{"formula": "ordered SnTe₀.₂₅Se₀.₂₅S₀.₅", "sg": "#10", "xc": "r2SCAN+rVV10", "remark": "has imaginary modes; without LO-TO splitting", "highest zone-center phonon frequency [cm⁻¹]": 170}
{"formula": "NiPdPt2O6", "sg": "Cmmm", "xc": "r2SCAN+U", "nearest neighbours (Pd–O) [Å]": 1.96, "nearest neighbours (Pt–O) [Å]": 2.00, "nearest neighbours (Ni–O) [Å]": 2.14}
{"formula": "Ba2MgBi2", "sg": "Ibam", "case": "electrons", "xc": "HSE06 + SOC", "Seebeck coefficient at 300 K (doping 1e+18 per cm³) [μV/K]": -419, "Seebeck coefficient at 300 K (doping 1e+19 per cm³) [μV/K]": -230, "Seebeck coefficient at 300 K (doping 1e+20 per cm³) [μV/K]": -106, "Seebeck coefficient at 300 K (doping 1e+21 per cm³) [μV/K]": -42}
{"formula": "Ba3GeS5", "sg": "Pnma", "case": "holes", "xc": "r2SCAN + SOC", "highest power factor over relaxation time (300 K) [×10¹⁰ W/(m K² s)]": 8.7, "highest power factor over relaxation time (600 K) [×10¹⁰ W/(m K² s)]": 12, "highest power factor over relaxation time (900 K) [×10¹⁰ W/(m K² s)]": 13}
{"formula": "CdGa₄Sb₄Se", "sg": "#160", "xc": "HSE06 + SOC", "undoped Seebeck coefficient with scattering by density of states (300 K) [μV/K]": -974, "undoped Seebeck coefficient with scattering by density of states (600 K) [μV/K]": -495, "undoped Seebeck coefficient with scattering by density of states (900 K) [μV/K]": -331}
{"formula": "Cu₂CrS₄", "sg": "#111", "xc": "r2SCAN+rVV10", "rms displacement at 298 K (Cu, c) [Å]": 0.142, "rms displacement at 298 K (Cu, perpendicular to c) [Å]": 0.106, "rms displacement at 298 K (Cr, c) [Å]": 0.106, "rms displacement at 298 K (Cr, perpendicular to c) [Å]": 0.081, "rms displacement at 298 K (S, c) [Å]": 0.122, "rms displacement at 298 K (S, perpendicular to c) [Å]": 0.107}
{"formula": "Te2SO7", "sg": "Pmn21", "xc": "r2SCAN+rVV10 and r2SCAN", "remark": "signs depend on the cell's orientation", "piezoelectric stress coefficient (e15) [C/m²]": 0.70, "piezoelectric stress coefficient (e24) [C/m²]": -0.45, "piezoelectric stress coefficient (e31) [C/m²]": -0.44, "piezoelectric stress coefficient (e32) [C/m²]": -0.78, "piezoelectric stress coefficient (e33) [C/m²]": -1.36}
{"formula": "Tl4SiS4", "sg": "Cc", "xc": "r2SCAN and r2SCAN+rVV10", "highest polar longitudinal frequency [cm-1]": 523}